Ca2Pd2Cu (space group No. 71), Pd_Cu× defect, 30-atom host supercell, chemical potentials taken from the elemental phases
functional: r2SCAN
formation energy E_f: -0.55 eV

diamond (C), O_i× defect, 54-atom host supercell, chemical potentials taken from the elemental phases
functional: LDA
remark: doubtful: it includes the strain energy of another functional's geometry
formation energy E_f: 6.81 eV

ordered SnS1.5Se0.25Te0.25 (space group No. 160), Te_S× defect (site 1 of 2), 24-atom host supercell, chemical potentials taken from the elemental phases
functional: PET-MAD-S 1.6 (machine-learned potential)
formation energy E_f: 0.86 eV

ordered KPbAs0.5Sb0.5 (space group No. 156), Sb_Pb× defect (next to 3 Sb), 24-atom host supercell, chemical potentials taken from the elemental phases
functional: r2SCAN
remark: doubtful
formation energy E_f: 0.47 eV

Ti3Pt2Ga (space group No. 123), V_Pt× defect, 24-atom host supercell, chemical potentials taken from the elemental phases
functional: r2SCAN+SOC
formation energy E_f: 3.25 eV

CrCo5As (space group No. 123), As_Co× defect (12-fold site), 28-atom host supercell, chemical potentials taken from the elemental phases
functional: PBEsol
formation energy E_f: 0.13 eV

H2MnAsO5 (space group No. 15), As_Mn× defect, 36-atom host supercell, chemical potentials taken from the elemental phases
functional: SCAN+rVV10
remark: not the ground state; doubtful: it includes the strain energy of another functional's geometry
formation energy E_f: 3.64 eV

WB2 (space group No. 166), V_B× defect, 36-atom supercell, B-rich conditions
functional: r2SCAN
formation energy E_f: 3.73 eV

ordered In0.875Ga0.125Se0.75S0.25 (space group No. 1), V_In× defect (site 4 of 7), 32-atom host supercell, chemical potentials taken from the elemental phases
functional: PET-OMat-S (machine-learned potential)
remark: doubtful: it includes the strain energy of another functional's geometry
formation energy E_f: 1.86 eV

TiTaPt2Al4 (space group Pmm2), neutral Ti vacancy, 32-atom cell, from the pure elements
functional: PET-OMAD-S (machine-learned potential)
formation energy E_f: 1.44 eV

ordered Si0.5Ge0.1875Sn0.3125 (space group No. 1), V_Si× defect (site 6 of 8), 32-atom host supercell, chemical potentials taken from the elemental phases
functional: WC
remark: doubtful: it includes the strain energy of another functional's geometry
formation energy E_f: 1.19 eV

Ag2Al3 (space group R-3m), neutral Xe interstitial, 35-atom cell, Al-rich
functional: OFR2
remark: doubtful: it includes the strain energy of another functional's geometry
formation energy E_f: 7.76 eV

La5Zn3 (space group P4/mmm), neutral Zn interstitial, 32-atom cell, Zn-rich
functional: MACE-MPA-0 (machine-learned potential)
remark: doubtful
formation energy E_f: 0.40 eV

In2NP (space group No. 8), V_P× defect (site 2 of 3), 36-atom host supercell, chemical potentials taken from the elemental phases
functional: MACE-MPA-0 (machine-learned potential)
formation energy E_f: 1.02 eV

HfNi2Si3 (space group C2/m), neutral C interstitial, 48-atom cell, from the pure elements
functional: PET-OMat-S (machine-learned potential)
formation energy E_f: 2.20 eV

ordered CdS0.125Se0.125Te0.75 (space group No. 8), Cd_Te× defect (site 6 of 6), 32-atom host supercell, chemical potentials taken from the elemental phases
functional: r2SCAN
formation energy E_f: 3.10 eV